## cadmium zinc telluride (CdZnTe₂) (Aem2)
PBEsol results
total energy with respect to the I4̄2d-ordered phase: 2.247 meV atom⁻¹